Calculated properties

PBEsol gives Gd2MoO6 (gadolinium molybdenum oxide) (#121) (P = 12 GPa) a total magnetic moment per atom of 1.56 μB per atom.
PBEsol+SOC gives PtCo2 intermetallic (#227) (up-up-down-down magnetic structure) a total magnetic moment per atom of 0.00 μB per atom.